Computed values

When Sr4BiO7 [P21] is calculated with r2SCAN+rVV10 (remark: the magnetic order is undecided), the magnetization M is 0.08 μB per atom.